DFT results

DFT-PBEsol run on antiperovskite Mn₄N in Pm3̄m finished: density of states within about 0.4 eV of the Fermi level = 0.940 states/eV per atom, spin polarisation near the Fermi level = 44.37 %, largest spin moment on one atom = 3.066 μB [experiment: ordered moment = 3.85 μB (ε, for Mn, 77 K, Mn I site, neutron diffraction)]
DFT (LDA) run on Zn₂CuPd₃ in P4/mmm finished: density of states within about 0.4 eV of the Fermi level = 0.281 states/eV per atom
r2SCAN+D3(BJ)-ATM run on V₄ScZr₃Ge₄ in I4mm finished: density of states within about 0.4 eV of the Fermi level = 0.599 states/eV per atom
DFT-PBEsol run on Cu₂HgS₂Te in P3m1 finished: density of states within about 0.4 eV of the Fermi level = 0.602 states/eV per atom
DFT (LDA) run on Ti3Ta3C4Si2 in P3m1 finished: density of states within about 0.4 eV of the Fermi level = 0.368 states/eV per atom
DFT-PBEsol run on Zn₂Ru₃Si in P2/m finished: density of states within about 0.4 eV of the Fermi level = 0.925 states/eV per atom
DFT-r2SCAN run on Ni₂RuPtSi₂ in P4mm finished: density of states within about 0.4 eV of the Fermi level = 0.707 states/eV per atom
DFT-PBEsol run on LuY₂La₃Sb₃As₃ in Cm finished: density of states within about 0.4 eV of the Fermi level = 0.194 states/eV per atom, shear modulus (Hill average) = 38.34 GPa, Young's modulus (Hill average) = 96.90 GPa, Poisson's ratio (Hill average) = 0.264, longitudinal speed of sound in a polycrystal = 4.228 km/s, transverse speed of sound in a polycrystal = 2.396 km/s
DFT (LDA) run on Pt2Co5NiGe4 in Fmm2 finished: density of states within about 0.4 eV of the Fermi level = 1.083 states/eV per atom, spin polarisation near the Fermi level = -46.63 %, largest spin moment on one atom = 0.899 μB
r2SCAN+SOC run on NbTiC in I4₁md, on the lattice of TiVC finished: density of states within about 0.4 eV of the Fermi level = 0.520 states/eV per atom
SCAN run on Ga₂Ta₂ScHf in Imma finished: density of states within about 0.4 eV of the Fermi level = 0.722 states/eV per atom
r2SCAN+rVV10 run on Cu₃Au₃TiZr₂Hf₃ in Cmm2 finished: density of states within about 0.4 eV of the Fermi level = 0.508 states/eV per atom, energy of mixing from HfTiAuCu and HfZrAuCu in the P4mm structure = 9.129 meV/atom
DFT (LDA) run on MoZrS₄ in Pmmn, +3.6% uniaxial strain along [100] finished: density of states within about 0.4 eV of the Fermi level = 0.627 states/eV per atom
PBEsol+D3(BJ) run on CuPSe in Pnma finished: density of states within about 0.4 eV of the Fermi level = 0.208 states/eV per atom
TPSS run on Rh4NiPtAl6 in I4/mmm finished: density of states within about 0.4 eV of the Fermi level = 0.425 states/eV per atom
DFT-r2SCAN run on SnRuMn₂Sc₂ in C2/m finished: density of states within about 0.4 eV of the Fermi level = 0.636 states/eV per atom, spin polarisation near the Fermi level = -27.12 %, highest zone-centre vibration of the computed cell = 261.6 cm⁻¹, largest spin moment on one atom = 3.838 μB, energy of mixing from Sc2Ru3Sn and Sc2Mn3Sn in the P-3m1 structure = -20.18 meV/atom